Simulation summary

DD-PBE0 on HSE06 geometries predicts that a Cu-for-Ti substitution (Cu_{Ti}) in antiferrodistortive SrTiO3 (charge -2, spin 1/2, about C1 symmetry, nucleus: Ti with 6 O at 1.86 to 2.06 Å, 3.84 Å from the atom with the most spin, mean of 2 alike) (remark: hardly checked against measurements for such a metal; some of the distortion may be the host's own) has an isotropic ⁴⁷Ti hyperfine coupling a of -6.57 MHz and an axial ⁴⁷Ti hyperfine coupling b (A∥ = a + 2b) of -0.94 MHz. scalar-relativistic r²SCAN gives an isolated neutral Hf–Ir atom pair (spin-polarized (unrestricted), lowest state found) (remark: spin-contaminated, so the true ground state's may differ) a net number of unpaired spins (0.6 Å apart) of 1. scalar-relativistic CCSD(T) gives an isolated neutral Zn–Kr atom pair (lowest electronic state found, classical scattering, repulsive part of the potential, vs. center-of-mass energy) (remark: not checked against measurements) a momentum-transfer cross section (at 100 eV) of 3.97 Å², a momentum-transfer cross section (at 300 eV) of 2.43 Å², a momentum-transfer cross section (at 1000 eV) of 1.37 Å² and a momentum-transfer cross section (at 3000 eV) of 0.709 Å². optB88-vdW//rev-vdW-DF2 predicts that Al(EtCp)Cl adsorbed on Al/Ir-terminated IrAl(110) (remark: the same calculation in rev-vdW-DF2 missed its lab check) has a formation energy (against Al(s), CH4(g), HCl(g) and H2(g)) of 2.65 eV. harmonic transition-state theory on RPBE//rev-vdW-DF2 predicts that the reaction SiHN(CH3)2* → N(CH3)2* + SiH* on Si-terminated MnP-type RhSi(011) (axes b < a < c) has a log10 of the forward rate constant in s⁻¹ (200 °C) of 10.1, a log10 of the forward rate constant in s⁻¹ (300 °C) of 10.7, a log10 of the forward rate constant in s⁻¹ (400 °C) of 11.2 and a log10 of the backward rate constant in s⁻¹ (300 °C, per site at unit coverages) of 10.5. harmonic transition-state theory on r²SCAN+rVV10//rev-vdW-DF2 gives HCl* + O* → OH* + Cl* on the silicon-terminated (10-12) surface of TaSi2 (remark: the same calculation in rev-vdW-DF2 missed its lab check on barriers; the surface itself rearranges) a log10 of the forward rate constant in s⁻¹ (200 °C, per site at unit coverages) of 8.6, a log10 of the forward rate constant in s⁻¹ (300 °C, per site at unit coverages) of 9.0, a log10 of the forward rate constant in s⁻¹ (400 °C, per site at unit coverages) of 9.3 and a log10 of the backward rate constant in s⁻¹ (300 °C, per site at unit coverages) of 3.0. harmonic transition-state theory on optB88-vdW//rev-vdW-DF2 predicts that AlH(CH3)2(ads) → AlH(CH3)(ads) + CH3(ads) on mixed-terminated (Al/Rh) RhAl(110) (remark: the same calculation in rev-vdW-DF2 missed its lab check on barriers; only an estimate, as no saddle converged) has a log10 of the reaction probability per collision from the gas (300 °C) of 0.0. r²SCAN (VASP) predicts that interstitial H at the coherent twin boundary on (111) in GaP (F-43m) (a rotation twin, charge +1) (remark: not checked against measurements; uncertain by about 0.005 eV from the potential step across the fault) has a segregation energy (on the lowest site in the fault, negative if bound, from the side of the polar fault on which the guest's energy is lower) of -0.044 eV. rev-vdW-DF2 predicts that CH2C(C)CH2 adsorbed on the Mo (111) facet has a shortest bond from adsorbate C to surface Mo of 2.15 Å, a shortest bond from adsorbate H to surface Mo of 2.06 Å, a longest C-C bond length within the adsorbate of 1.49 Å and a longest C-H bond length within the adsorbate of 1.14 Å. r²SCAN+rVV10 gives the reaction Si-N + H2 → Si-H + H-N of one molecule with one Si-N bond in Si40O40N18C10H14 model of amorphous SiOCN with 11 at.% hydrogen (at one 1.73 Å bond picked as typical, with the attacked Si bonded to 2 O, 1 N and 1 C, and the leaving N to 3 Si at angles of 116° and 118° to the bond, with the molecule beside it, before it reacts) (remark: the glass is a bond-switching model) a distance from the attacked Si to the leaving N of 1.73 Å, a distance from the attacked Si to the molecule's attacking H of 5.38 Å, a distance from the molecule's attacking H to the transferred H of 0.75 Å and a distance from the leaving N to the transferred H of 4.91 Å. HSE06 gives a substitutional Re atom (Re_{C}) in C (Fd-3m, No. 227) (global-minimum configuration found for each charge state) an isotropic principal value of the elastic dipole (positive if it expands the crystal) (charge -1, Fermi level at the valence band top) of 42.7 eV. RPBE//rev-vdW-DF2 predicts that Mo(NH2)(HI) adsorbed on the Mo/N-terminated (001) surface of β-Mo2N (remark: the same calculation in rev-vdW-DF2 missed its lab check) has a formation energy (against Mo(s), HI(g), NH3(g) and H2(g)) of 0.57 eV. ωB97M-V/SMD//B3LYP-D4 predicts that the aqueous cleavage of the Si-Ge bond of SiH2(OH)-GeH3 (a cluster model of SiGe) by HF2⁻ (3 further explicit waters, etchant at 1 mol/L, associative path) (remark: this method missed its lab check) has an electronic energy of the reactant complex relative to the separated reactants of -41.5 kJ/mol, an electronic energy of the first transition state relative to the separated reactants (Si-F forms and 2 H transfers) of 0.7 kJ/mol, an electronic energy of the first intermediate relative to the separated reactants (adduct) of -30.1 kJ/mol, an electronic energy of the second transition state relative to the separated reactants (Si-Ge breaks) of -14.8 kJ/mol, an electronic energy of the second intermediate relative to the separated reactants (with the bond broken and a new group on the center) of -29.2 kJ/mol and an electronic energy of the third transition state relative to the separated reactants (H transfer) of 2.3 kJ/mol. ωB97X-D3(BJ) predicts that the transition state for the gas-phase protolysis reaction B(CH3)3 + HCOOH → B(CH3)2(OCHO) + CH4 (singlet reaction channel) has a magnitude of the imaginary frequency of 1230 cm-1 and a total Hirshfeld charge on the first reactant's atoms of -0.09 e. scalar-relativistic r²SCAN predicts that an isolated neutral P–Kr atom pair (b = 0 trajectory on the lowest electronic state found, as a function of relative translational energy) (remark: not checked against measurements) has a distance of closest approach (at 1 eV) of 2.545 Å, a distance of closest approach (at 3 eV) of 1.996 Å, a distance of closest approach (at 10 eV) of 1.619 Å, a distance of closest approach (at 30 eV) of 1.337 Å, a distance of closest approach (at 100 eV) of 1.033 Å and a distance of closest approach (at 300 eV) of 0.750 Å. ωB97M-V/SMD//B3LYP-D4 gives the first intermediate in the aqueous cleavage of the Si-Si bond of SiF-Si across the dimer of a nine-atom cage cut from Si(100) and capped with H (a cluster model of silicon) by F⁻ (3 further explicit waters, etchant at 1 mol/L, associative path; at this point: adduct) a Si-Si Wiberg bond order (bond to the leaving group) of 0.90, an intrinsic atomic orbital charge on the central Si of 0.83 e and an intrinsic atomic orbital charge on the leaving Si of -0.03 e. RPBE//r²SCAN+rVV10 predicts that the reaction W(CO)6 → W(CO)5* + CO* on clean tungsten (110) surface (surface cell area 1.13 nm²) (remark: r2SCAN+rVV10 missed its lab check on barriers; a lower path may exist; other bonds change too) has a transition-state energy (relative to the separated reactants) of -2.02 eV. ωB97M(2)//PBE0-D3(BJ) gives the gas-phase reaction MoMeCl5 → MoCl5 + Me a bond dissociation enthalpy at 298 K of 62.6 kJ/mol. r2SCAN gives a Ru-for-Li substitution (Ru_{Li}) in LiNbO3-type LiTaO3 (remark: the spin is unsure) a unpaired electrons (charge +5) of 2, a unpaired electrons (charge +4) of 3, a unpaired electrons (charge +3) of 2, a unpaired electrons (charge +2) of 1, a unpaired electrons (charge +1) of 0.0 and a unpaired electrons (charge 0) of 1. r2SCAN gives an O atom (bonded to 3 Ga; 3.78 Å from the defect) at an O vacancy holding one H (charge -1; as H on metal; the missing O was bonded to 3 Ga; nearest metals Ga at 1.3 Å, Ga at 1.6 Å, Ga at 2.6 Å, Ga at 3.5 Å and Ga at 3.5 Å) in amorphous-phase Ga2O3 (remark: such values missed their lab check; a learned potential made the glass; metals trap two of the electrons, and in HSE06 such forms are almost never as stable as charge +1) a quadrupole coupling C_Q of ¹⁷O of 4.97 MHz and a field-gradient asymmetry η of 0.52. harmonic transition-state theory on optB88-vdW//rev-vdW-DF2 predicts that *AlClI → *AlI + *Cl on Al3Ta(110) (Al-terminated) (remark: the same calculation in rev-vdW-DF2 missed its lab check on barriers; the surface itself rearranges) has a log10 of the backward rate constant in s⁻¹ (300 °C, per site at unit coverages) of 12.2. r2SCAN gives the Ti_Al–S_Al pair (with S off-center) in Al (Fm-3m, No. 225) (108-site supercell, pair separation 2.47 Å, lattice-site separation 2.82 Å, 2 common host neighbors, S coordinated by 3 Al) a change in the relaxation volume on pairing of -2.2 Å³, a largest displacement of a host atom of 0.07 Å, a Bader charge of Ti of 0.99 e, a shortest Ti-Al distance of 2.80 Å, a displacement of Ti off the lattice site of 0.02 Å and a Bader charge of S of -1.73 e. r²SCAN ΔSCF on r²SCAN+rVV10 geometries gives a surface O atom (bonded to Si, and to Zr of the adsorbate; 0.6 Å below the adsorbate-free surface's top heavy atom) beside reacted Zr(NEtMe)4 (split into C9H24N3Zr (on O and Si) and C3H8N (on Si)) on dried amorphous SiO2, with strained, exposed Si and 1.4 free OH per nm² (coverage 0.69 per nm²) (remark: its lab check passed, but had no case like this; one small patch, and a learned potential made the glass; the surface is metastable, as it has a lower form; other products may be lower) a core-level O 1s binding energy (from the vacuum level of the adsorbate-free surface, calibrated to one measured line) of 535.90 eV, a core-level O 1s binding-energy shift (relative to the substrate's own line) of -2.27 eV, an initial-state part of the O 1s shift (relative to the substrate's own line) of -1.35 eV and a final-state (screening) part of the O 1s shift (relative to the substrate's own line) of -0.92 eV. LAK on r²SCAN geometries predicts that an O atom (neighbours Ga at 1.80 Å (which has 4 O), Ga at 1.82 Å (3 O); 2.83 Å from the defect) at an O vacancy (charge +1; the missing O was bonded to 2 In and 2 Ga; nearest metals Ga at 1.7 Å, In at 2.0 Å, In at 2.4 Å, Ga at 2.5 Å and Ga at 3.4 Å) in amorphous indium-gallium oxide (1:2 In:Ga) (remark: a learned potential made the glass; this form is never the stable one in HSE06) has a net s spin on the atom (in its PAW sphere) of 0.003 electrons and a net p spin on the atom (in its PAW sphere) of 0.077 electrons. r²SCAN+rVV10 gives single Pd atom on suspended single-layer 1H-WSe2 with one V_Se in the top face (as-landed position, atom supplied from below) (remark: this method missed its lab check) a height above the sheet's mid-plane of -2.96 Å. harmonic transition-state theory on optB88-vdW//rev-vdW-DF2 predicts that AlH2* → AlH* + H* on the Al-terminated θ-CuAl2(001) surface (remark: the same calculation in rev-vdW-DF2 missed its lab check on barriers; the saddle is mainly another motion than the bond's breaking) has a log10 of the forward rate constant in s⁻¹ (200 °C) of 8.4, a log10 of the forward rate constant in s⁻¹ (300 °C) of 9.3, a log10 of the forward rate constant in s⁻¹ (400 °C) of 9.9 and a log10 of the backward rate constant in s⁻¹ (300 °C, per site at unit coverages) of 10.0. B2GP-PLYP-D3(BJ)//ωB97X-D3(BJ) gives the OH + Cl⁻ channel of DEA to gaseous HOCl (remark: not checked against measurements) a thermochemical threshold energy at 0 K of -1.31 eV. HSE06 predicts that defect complex of Mg_In and H near the interface of amorphous HfO2 on amorphous In2O3 (z = 3.0 Å into amorphous In2O3, with z = 0 at interface 1) (remark: one site in one model; the glass itself may hold the carrier; its depth differs with its charge; this method missed its lab check) has a transition level above valence band of amorphous In2O3 (+2/0) of 1.35 eV. transition-state theory on RPBE with r²SCAN+rVV10's prefactor predicts that a lone W adatom on the Sn-alloyed Cu(100) surface, with Sn in 25% of top-layer sites (remark: not checked against measurements; the adatom is metastable, as it's lower once it enters or rearranges the surface; the added element's arrangement is assumed) has a rate per path of hopping in the easiest direction (25 °C) of 660000 s⁻¹, a rate per path of hopping in the easiest direction (100 °C) of 1.3e+07 s⁻¹, a rate per path of hopping in the easiest direction (250 °C) of 3.7e+08 s⁻¹ and a rate per path of hopping in the easiest direction (400 °C) of 2.4e+09 s⁻¹. ωB97M-V/C-PCM//B3LYP-D4 predicts that the aqueous-phase B–O bond-breaking reaction between HF and [BF2(OH)-OH]⁻ (3 extra explicit H2O, [etchant] = 1 M, direct, adduct-free alternative to the lowest pathway found) (remark: this method missed its lab check) has a Gibbs energy barrier at 25 °C (largest rise from the reactants or any minimum reached first) of 67.9 kJ/mol. scalar-relativistic LDA predicts that an isolated neutral Cr–Nb atom pair (b = 0 trajectory on the lowest electronic state found, as a function of relative translational energy) (remark: not checked against measurements) has a distance of closest approach (at 1000 eV) of 0.584 Å and a distance of closest approach (at 3000 eV) of 0.4041 Å. transition-state theory with Eckart tunneling on PW6B95-D3(BJ)//ωB97X-D3(BJ) gives the vapor-phase ligand metathesis of BF3 with BCl3 giving BClF2 and BCl2F (remark: not checked against measurements) a log10 of the rate constant in cm³ molecule⁻¹ s⁻¹ (100 °C, high-pressure limit) of -23.6, a log10 of the rate constant in cm³ molecule⁻¹ s⁻¹ (200 °C, high-pressure limit) of -21.6, a log10 of the rate constant in cm³ molecule⁻¹ s⁻¹ (300 °C, high-pressure limit) of -20.3 and a log10 of the rate constant in cm³ molecule⁻¹ s⁻¹ (400 °C, high-pressure limit) of -19.3.